First-principles data

We ran r2SCAN on CdZn5S4Se2 (space group #156) (pressure: 0.5 GPa) and found that its calculated smallest direct gap is 1.939 eV.

When RhO2F6 (space group #2) (pressure: 8 GPa) is calculated with PBEsol+SOC, the net moment is 0.17 μB per atom.

We ran r2SCAN on Ba2Nb2O7 (space group #12) (under uniaxial strain of -3% in the [010] direction) and found that its volume is 20.2 Å³ per atom.

When Nb3Co2In3 (space group #189) is calculated with PET-OMat-S (machine-learned potential), the lowest optical phonon at the zone centre (negative if imaginary) is 91.40 cm⁻¹.

We ran PBEsol+D3(BJ)-ATM on MgGa2Te4 (space group #111) and found that its lowest optical phonon at the zone centre (negative if imaginary) is 47.14 cm⁻¹.

We ran HISS on CoCu2Sn2 (space group P3m1) (at 16 GPa) and found that its volume is 14.5 Å³ per atom.

When BaSr2CaS4 (space group #10) is calculated with PBEsol, the transverse speed of sound in a polycrystal is 2.964 km/s and the elastic Debye temperature is 326.7 K.

We ran SG4 on ordered Cd0.75Zn0.25S (space group #215) (pressure: 1.5 GPa) and found that its volume is 22.8 Å³ per atom.

We ran PBEsol on NiAs-type IrSn (space group P63/mmc) and found that its density of states within about 0.4 eV of the Fermi level is 0.458 states/eV per atom.

When CSi7 (space group #115) is calculated with LAK, the calculated smallest direct gap is 0.270 eV.

We ran LDA on MgHg3SeTe3 (space group #160) ((0001)-plane biaxial strain: -0.8%) and found that its calculated band gap is 0.00 eV.

When MgY2Se4 (space group #166) is calculated with rVV10, the lowest optical phonon at the zone centre (negative if imaginary) is 19.59 cm⁻¹.

We ran revTPSS on ordered CdS0.25Se0.75 (space group #6) ((001)-plane biaxial strain: -0.8%) and found that its calculated smallest direct gap is 0.859 eV.

We ran r2SCAN on Y2ZrC3 (space group I4/mmm) and found that its calculated band gap is 0.00 eV.

When anatase (titanium dioxide) is calculated with r2SCAN, the lattice constant a is 3.786 Å, the lattice constant c is 9.591 Å, the density is 3.858 g/cm³, the mean distance to the nearest neighbour is 1.937 Å, the shortest distance from O to its first shell of neighbours is 1.937 Å and the longest distance from O to its first shell of neighbours is 1.989 Å. Experimentally, it has a = 3.784, c = 9.515 Å (anatase) and a density of 3.84 g/cm³ (anatase, theoretical density).

We ran rVV10 on Ca2PbBr6 (space group #12) (remark: doubtful) and found that its hole mass (harmonic mean over directions) is 1.395 m_e.